| Formula | System | Theory | Remark | Result |
|---|---|---|---|---|
| aqueous silicon–hydrogen bond oxidation in the Si(SiH3)(OH)2–H cluster model of Si with HO2⁻ as the oxidant | 3 additional explicit water molecules, 1 M etchant, stepwise oxidation | LC-ωPBE-D3(BJ)/SMD//B3LYP-D4 | this method missed its lab check | Gibbs free energy of the reactant complex relative to the separated reactants at 25 °C -14.7 kJ/mol; Gibbs free energy change at 25 °C from the separated reactants to transition state 1 (Si-O bond-forming step) 21.9 kJ/mol; Gibbs free energy of the intermediate (adduct) relative to the separated reactants at 25 °C 6.1 kJ/mol; free energy of the second transition state (H–O bond forming, Si–H and O–O bonds breaking, hydrogen transfer) with respect to the isolated reactants at 25 °C 71.2 kJ/mol; Gibbs free energy of the product complex relative to the separated reactants at 25 °C -458.6 kJ/mol |
| aqueous-phase Y–O bond scission by HF + H3O⁺ in the Y2O3 model cluster YCl2(H2O)-OY(OH)2(H2O) | with 3 extra waters treated explicitly, 1 mol L⁻¹ preassembled etchant, metal first coordinates the incoming group | r2SCAN-D4/SMD//B3LYP-D4 | this method missed its lab check; includes the metal's uptake of water; the metal may hold too few waters; forms with a further bridge, which can be much lower, were left out | Gibbs free energy of the reactant complex relative to the separated reactants at 25 °C -183.8 kJ/mol; Gibbs free energy change at 25 °C from the separated reactants to transition state 1 (Y-F bond-forming step) -166.4 kJ/mol; ΔG(separated reactants → intermediate) at 25 °C, with the bond still intact and a new ligand other than water on the metal -208.5 kJ/mol; Gibbs energy at 25 °C of the second transition state, where the yttrium–oxygen bond breaks, referenced to infinitely separated reactants -157.9 kJ/mol; Gibbs free energy of the product complex relative to the separated reactants at 25 °C -169.6 kJ/mol |
| aqueous cleavage of the Si-H bond of Si(SiH3)3-H (a cluster model of silicon) by HO2⁻ (keeping its O-O bond) | associative pathway, 3 additional explicit waters, etchant concentration 1 mol/L | ωB97M-V/C-PCM//B3LYP-D4 | this method missed its lab check | Gibbs free energy of the reactant complex relative to the separated reactants at 25 °C 23.3 kJ/mol; Gibbs free energy change at 25 °C from the separated reactants to transition state 1 (Si-O bond-forming step) 29.2 kJ/mol; Gibbs free energy of the intermediate (adduct) relative to the separated reactants at 25 °C 17.6 kJ/mol; Gibbs energy change from the separated reactants to transition state 2 (Si–H bond scission accompanied by hydrogen transfer) at 25 °C 76.7 kJ/mol; Gibbs free energy of the product complex relative to the separated reactants at 25 °C -29.7 kJ/mol |
| wet-chemical oxidation by aqueous HO2⁻ of the Ge-H bond in GeF3-H | 3 additional explicit water molecules, 1 M etchant, stepwise oxidation | DLPNO-CCSD(T)/CBS//B3LYP-D4 plus ωB97M-V/SMD solvation | this method missed its lab check | Gibbs free energy of the reactant complex relative to the separated reactants at 25 °C 34.0 kJ/mol; Gibbs free energy of the first intermediate (adduct) relative to the separated reactants at 25 °C 9.6 kJ/mol; Gibbs free energy change from the isolated reactants to the second transition state (involving 4 H transfers) at 25 °C 32.1 kJ/mol; relative Gibbs energy of the adduct INT2 (25 °C, separated reactants as zero) -54.7 kJ/mol; TS3 free energy referenced to the free reactants (Ge-O bond making, 25 °C) -41.7 kJ/mol; free energy of adduct intermediate IM3 with respect to the isolated reactants at 25 °C -36.3 kJ/mol |
| aqueous cleavage of the Si-O bond of Si(OSi(OH)3)2F-OSi(OH)3 (a cluster model of SiO2) by F⁻ | associative pathway, 3 additional explicit waters, etchant concentration 1 mol/L | ωB97M-V/SMD//B3LYP-D4 | this method missed its lab check | Gibbs free energy of the reactant complex relative to the separated reactants at 25 °C -14.5 kJ/mol; Gibbs free energy of the intermediate (adduct) relative to the separated reactants at 25 °C 13.8 kJ/mol; Gibbs energy at 25 °C of the second transition state, where the silicon–oxygen bond breaks, referenced to infinitely separated reactants 53.6 kJ/mol; Gibbs free energy of the product complex relative to the separated reactants at 25 °C 19.0 kJ/mol |
| Ge–Si bond oxidation in GeH2(SiH3)-SiH3 (SiGe model cluster) by aqueous HO2⁻ | no extra waters treated explicitly, 1 molar etchant, oxidation in multiple steps | r2SCAN-D4/SMD//B3LYP-D4 | this method missed its lab check; with so few waters the separated reactants lie too high, so the etchant seems too reactive | Gibbs free energy of the reactant complex relative to the separated reactants at 25 °C 23.2 kJ/mol; Gibbs free energy change at 25 °C from the separated reactants to transition state 1 (Si-O bond-forming step) 25.2 kJ/mol; free energy of the intermediate before bond cleavage with respect to the isolated reactants at 25 °C -28.7 kJ/mol; Gibbs energy of the second transition state relative to the separated reactants (Ge-O forms, Ge-Si breaks and O-O breaks, 25 °C) -28.2 kJ/mol; Gibbs free energy of the product complex relative to the separated reactants at 25 °C -428.8 kJ/mol |
| H3PO4-mediated Si–O bond hydrolysis in Si(OH)F2–OSi(OH)3 (SiO2 cluster model) in water | associative pathway, 3 additional explicit waters, etchant concentration 1 mol/L | ωB97M-V/SMD//B3LYP-D4 | this method missed its lab check | Gibbs free energy of the reactant complex relative to the separated reactants at 25 °C 8.1 kJ/mol; Gibbs free energy change at 25 °C from the separated reactants to transition state 1 (Si-O bond-forming step) 31.2 kJ/mol; Gibbs free energy of the first intermediate (adduct) relative to the separated reactants at 25 °C 17.3 kJ/mol; relative Gibbs energy of TS2 (hydrogen transfer, 25 °C, separated reactants as zero) 29.7 kJ/mol; relative Gibbs energy of the adduct INT2 (25 °C, separated reactants as zero) 29.5 kJ/mol; free energy of adduct intermediate IM3 with respect to the isolated reactants at 25 °C 49.0 kJ/mol |
| reaction of the HF2⁻ anion with Ge(OH)2F–SiH3 (model compound for SiGe) that cleaves the Ge–Si linkage in water | associative pathway, 3 additional explicit waters, etchant concentration 1 mol/L | LC-ωPBE-D3(BJ)/SMD//B3LYP-D4 | this method missed its lab check | Gibbs free energy of the reactant complex relative to the separated reactants at 25 °C 22.5 kJ/mol; relative Gibbs energy of TS1 (Ge-F bond forming and H transfer, 25 °C, separated reactants taken as zero) 29.2 kJ/mol; Gibbs free energy of the first intermediate (adduct) relative to the separated reactants at 25 °C 12.2 kJ/mol; free energy of the Ge–F bond-forming/H-transfer transition state TS2 at 25 °C relative to the reactants at infinite separation 70.9 kJ/mol; relative Gibbs energy of the adduct INT2 (25 °C, separated reactants as zero) 38.2 kJ/mol; G(TS3, Ge-Si breaking) − ΣG(isolated reactants) at 25 °C 173.9 kJ/mol |
| Si–F bond cleavage in Si(OH)3-F via acid hydrolysis with H3O⁺ in water | associative pathway, 3 additional explicit waters, etchant concentration 1 mol/L | LC-ωPBE-D3(BJ)/SMD//B3LYP-D4 | this method missed its lab check; probably too high, as the hydronium must stay beside the bond | Gibbs free energy of the reactant complex relative to the separated reactants at 25 °C 31.1 kJ/mol; Gibbs free energy change at 25 °C from the separated reactants to transition state 1 (Si-O bond-forming step) 67.4 kJ/mol; Gibbs free energy of the intermediate (adduct) relative to the separated reactants at 25 °C 63.7 kJ/mol; G(TS2) − ΣG(isolated reactants) for Si–F bond breaking with 2 H transfers at 25 °C 98.3 kJ/mol; Gibbs free energy of the product complex relative to the separated reactants at 25 °C 60.6 kJ/mol |
| reaction of the OH⁻ anion with Si(OH)2F–OSi(OH)3 (model compound for SiO2) that cleaves the Si–O linkage in water | associative pathway, 2 additional explicit waters, etchant concentration 1 mol/L | ωB97M-V/C-PCM//B3LYP-D4 | this method missed its lab check | Gibbs free energy of the reactant complex relative to the separated reactants at 25 °C -56.7 kJ/mol; relative Gibbs energy of TS1 (Si-O bond forming and H transfer, 25 °C, separated reactants taken as zero) -18.0 kJ/mol; Gibbs free energy of the intermediate (adduct) relative to the separated reactants at 25 °C -68.8 kJ/mol; Gibbs energy at 25 °C of the second transition state, where the silicon–oxygen bond breaks, referenced to infinitely separated reactants -23.9 kJ/mol; Gibbs free energy of the product complex relative to the separated reactants at 25 °C -43.0 kJ/mol |
| Si–Cl bond cleavage by HF2⁻ in aqueous solution in the Si(OSiH3)3-Cl cluster model of SiO2 with residual Cl | associative pathway, 3 additional explicit waters, etchant concentration 1 mol/L | r2SCAN-D4/SMD//B3LYP-D4 | this method missed its lab check | Gibbs free energy of the reactant complex relative to the separated reactants at 25 °C 33.3 kJ/mol; Gibbs free energy change at 25 °C from the separated reactants to transition state 1 (Si-F bond-forming step) 37.4 kJ/mol; Gibbs free energy of the intermediate (adduct) relative to the separated reactants at 25 °C 9.1 kJ/mol; Gibbs energy at 25 °C of the second transition state, where the silicon–chlorine bond breaks, referenced to infinitely separated reactants 19.8 kJ/mol; Gibbs free energy of the product complex relative to the separated reactants at 25 °C -45.8 kJ/mol |
| the aqueous cleavage of the Sb-O bond of Sb(OH)2-OSb(OH)2 (a cluster model of the native oxide of a III-V compound of Sb) by F⁻ | 3 further explicit waters, etchant at 1 mol/L, associative path | LC-ωPBE-D3(BJ)/SMD//B3LYP-D4 | this method missed its lab check | Gibbs free energy of the reactant complex relative to the separated reactants at 25 °C 33.3 kJ/mol; Gibbs free energy change at 25 °C from the separated reactants to transition state 1 (Sb-F bond-forming step) 34.0 kJ/mol; Gibbs free energy of the first intermediate (adduct) relative to the separated reactants at 25 °C 24.3 kJ/mol; Gibbs free energy change from the isolated reactants to the second transition state (involving 2 H transfers) at 25 °C 68.1 kJ/mol; relative Gibbs energy of the adduct INT2 (25 °C, separated reactants as zero) 63.0 kJ/mol; relative Gibbs energy of the third transition state (hydrogen transfer, 25 °C, separated reactants = 0) 64.3 kJ/mol |